DFT results

compound & symmetry & functional & result \\
\hline
EuIrP & P2_13, No. 198 & r2SCAN & shear modulus 31.8 GPa; Young's modulus 87.5 GPa; Poisson ratio 0.38; density 10.2 g/cm³; hydrostatic bulk modulus 117 GPa; universal anisotropy index 0.72 \\
Cs3Cr2I9 & P6_3/mmc, No. 194 & r²SCAN+U+rVV10 & mean Bader charge (Cs) 0.83 e; mean Bader charge (Cr) 1.25 e; mean Bader charge (I) -0.56 e \\
YMg2Ag2 & P-3m1, No. 164 & r2SCAN & field gradient Vzz (Y) 12.7 ×10²¹ V/m²; field gradient's asymmetry (Y) 0.00; field gradient Vzz (Mg) -1.58 ×10²¹ V/m²; field gradient's asymmetry (Mg) 0.00; quadrupole coupling size (Mg) 7.58 MHz; highest NQR line (Mg) 2.27 MHz \\
ZrPdPtZn & I-4m2, No. 119 & r2SCAN & bulk modulus 174 GPa \\
CuTi3S6 & R-3, No. 148 & r2SCAN & wavelength (dip in reflectance) 420 nm; reflectance (dip in reflectance) 29 % \\
ZnBeS2 & I-42d, No. 122 & r2SCAN & quadrupole coupling size (Be) 0.051 MHz; highest NQR line (Be) 0.025 MHz; field gradient Vzz (S) -0.71 ×10²¹ V/m²; field gradient's asymmetry (S) 0.28; quadrupole coupling size (S) 1.19 MHz; highest NQR line (S) 0.602 MHz \\
La3Co2ScO9 & P-3m1 & r²SCAN+U & energy above hull 35 meV/atom; density 6.92 g/cm³ \\
K2TiO2Se & C2/c & r2SCAN & distance to the next valence band 0.33 eV \\
Mn5Ir & Cmmm & r2SCAN & colour CIELAB (L*) 79; colour CIELAB (a*) -1; colour CIELAB (b*) 1; colour CIELAB (C*) 1 \\
KMn2PdBr8 & P-1, No. 2 & r²SCAN+U+rVV10 & magnetic moment 0.00 μB/atom \\
Li2Mn3O7 & P-1, No. 2 & HSE06 & theoretical least direct gap 3.46 eV \\
Ca3HfTa3N8 & R-3m & r2SCAN & quadrupole coupling size (Hf) 606 MHz; highest NQR line (Hf) 130 MHz; field gradient Vzz (Ta) 15.4 ×10²¹ V/m²; field gradient's asymmetry (Ta) 0.26; quadrupole coupling size (Ta) 1177 MHz; highest NQR line (Ta) 250 MHz \\
Ta4GaGeC2 & P-6m2, No. 187 & r2SCAN & shear modulus 103 GPa; Young's modulus 266 GPa; Poisson ratio 0.29; density 13 g/cm³; hydrostatic bulk modulus 214 GPa; universal anisotropy index 1.2 \\
Ca2Pt4GeAs3 & P-4m2, No. 115 & r2SCAN & interband ε2 (0.5 eV) 54; interband ε2 (0.75 eV) 32; interband ε2 (1 eV) 27; interband ε2 (1.25 eV) 23; interband ε2 (1.5 eV) 19; interband ε2 (2 eV) 11 \\
SrCe2PN5 & I4/mcm, No. 140 & r2SCAN & bulk modulus 158 GPa \\
Cs2Yb2AsP & P4mm, No. 99 & r²SCAN+rVV10 & mean Bader basin volume (Cs) 40.6 Å³; mean Bader basin volume (Yb) 19.4 Å³; mean Bader basin volume (As) 44.1 Å³; mean Bader basin volume (P) 41.9 Å³ \\
Mg5Ag4In4 & I4/m, No. 87 & r2SCAN & resistivity times mean free path along worst axis 15.8 ×10⁻¹⁶ Ω m² \\
Y2WC2 & P42/mnm & r2SCAN & mean Bader charge (Y) 1.57 e; mean Bader charge (W) 0.72 e; mean Bader charge (C) -1.93 e \\
Ti3NbCo & C2/m, No. 12 & r2SCAN & Curie temperature 337 K; mean field temperature 456 K; Curie Weiss temperature 456 K; magnon bandwidth 291 meV \\
SrCaNF & R3m & HSE06 & theoretical least direct gap 2.79 eV; theoretical band gap with spin-orbit coupling 2.73 eV \\
Zr4Rh3Pd & Pm, No. 6 & r2SCAN & elastic constant (C11) 213 GPa; elastic constant (C12) 156 GPa; elastic constant (C13) 150 GPa; elastic constant (C22) 232 GPa; elastic constant (C23) 127 GPa; elastic constant (C33) 147 GPa \\
Cs7Cu6F19 & P2_1/c, No. 14 & r²SCAN shifted to the HSE06 gap & refractive index at long wavelengths 1.53; electronic permittivity 2.34; refractive index at 589 nm 1.54; birefringence at long wavelengths 0.012; birefringence at 589 nm 0.015; Abbe number 50 \\
Li2BaZrF8 & I-4, No. 82 & r²SCAN shifted to the HSE06 gap & refractive index at long wavelengths 1.50; electronic permittivity 2.26; refractive index at 589 nm 1.51; birefringence at long wavelengths 0.008; birefringence at 589 nm 0.009; Abbe number 88 \\
TiFeP & P2_1/m, No. 11 & r2SCAN & volume 12.5 Å³/atom \\
Tm5Si3C & P6_3/mcm, No. 193 & r2SCAN & plasma frequency 2.07 eV; rms Fermi velocity 2.25 ×10⁵ m/s; resistivity times mean free path 28.8 ×10⁻¹⁶ Ω m²; lowest plasma frequency 1.34 eV; highest plasma frequency 3.04 eV; resistivity times mean free path along best axis 15.1 ×10⁻¹⁶ Ω m² \\
MgCo3Al2 & P4/mmm, No. 123 & r2SCAN & reflectance (450 nm) 48 %; reflectance (550 nm) 53 %; reflectance (633 nm) 53 %; reflectance (650 nm) 52 % \\
AuZn & I4_1/amd, No. 141 & r2SCAN & mean Bader charge (Au) -0.56 e; mean Bader charge (Zn) 0.56 e \\
Y2MnB10 & Pbam, No. 55 & r2SCAN & plasma frequency 1.81 eV; rms Fermi velocity 2.65 ×10⁵ m/s; resistivity times mean free path 42.4 ×10⁻¹⁶ Ω m²; lowest plasma frequency 1.01 eV; highest plasma frequency 2.62 eV; resistivity times mean free path along best axis 21.9 ×10⁻¹⁶ Ω m² \\
CsNa2Sn2Cl7 & Imm2, No. 44 & r²SCAN+rVV10 & electron density of states mass 1.4 m_e; effective density of conduction states at 300 K 4.1e+19 per cm³; distance to the next conduction band 0.21 eV; hole mass 0.35 m_e; hole density of states mass 0.92 m_e; effective density of valence states at 300 K 2.2e+19 per cm³ \\
Ca3Au8In & R3m, No. 160 & r2SCAN & colour CIELAB (L*) 80; colour CIELAB (a*) 6; colour CIELAB (b*) 3; colour CIELAB (C*) 6 \\
SrAg2SeS & I4cm, No. 108 & r²SCAN+rVV10 & nearest neighbours (Ag–S) 2.60 Å; nearest neighbours (Ag–Se) 2.61 Å; nearest neighbours (Sr–Se) 2.98 Å \\
Mg10FeO11 & P-1, No. 2 & r²SCAN+U & energy above hull 6 meV/atom; density 3.82 g/cm³ \\